Computed values

## SnAgY (P6_3mc, hexagonal)
PBEsol + spin-orbit coupling results
phonon-limited resistivity at 300 K: 28.0 μΩ cm

## Mo2BC (Cmcm, orthorhombic)
r²SCAN results
remark: Its bands change steeply within kT of the Fermi level, as in a semimetal, so the values depend strongly on where the functional puts the bands' edges
phonon-limited resistivity at 300 K: 42.0 μΩ cm

## CsCl-type AuMg
r²SCAN results
phonon-limited resistivity at 300 K: 5.8 μΩ cm

## ScPd6Sb (P4/mmm)
PBEsol + spin-orbit coupling results
phonon-limited resistivity at 300 K: 28.0 μΩ cm

## YCaS2 (R-3m, rhombohedral)
r²SCAN results
phonon-limited resistivity at 300 K: 22.0 μΩ cm

## Mg3Rh4Si (I4/mmm)
r²SCAN results
phonon-limited resistivity at 300 K: 4.7 μΩ cm

## Al5Au2Sr (Immm, orthorhombic)
r²SCAN results
phonon-limited resistivity at 300 K: 16.0 μΩ cm

## SnRhY (P-62m, hexagonal)
PBEsol + spin-orbit coupling results
phonon-limited resistivity at 300 K: 64.0 μΩ cm